DFT results

Mn on Si's site in TiSi2 in Fddd (with a the shortest axis and c the longest) was studied in r²SCAN (remark: not checked against measurements), where its ΔEf relative to the most stable Mn site (Ti-rich limit set by E_f = 0 for a native defect) equals 0.00 eV, its ΔEf relative to the most stable Mn site (Si-rich limit set by E_f = 0 for a native defect) equals 4.52 eV and its formation energy relative to the most stable Mn site, at the midpoint of the chemical potential range equals 1.77 eV.

Copper-site manganese in tetragonal Al2Cu in I4/mcm, no. 140 was studied in RPBE (remark: not checked against measurements; it's magnetic in only some functionals), where its ΔEf relative to the most stable Mn site (Cu-rich limit set by E_f = 0 for a native defect) equals 0.33 eV, its ΔEf relative to the most stable Mn site (Al-rich limit set by E_f = 0 for a native defect) equals 0.00 eV and its formation energy relative to the most stable Mn site, at the midpoint of the chemical potential range equals 0.00 eV.